Computed values

At the hybrid DFT (HSE06) level, the (11-20) surface of PtPd2Au in C2/m (4.2 Å film) shows a N(E) within ~0.2 eV of EF of 0.862 states/eV per atom.
At the DFT (r2SCAN) level, the (1 0 0) facet of Nb6PtGa in I4/mmm, tetragonal (9.5 Å film) (remark: doubtful) shows a N(E) within ~0.2 eV of EF of 1.063 states/eV per atom.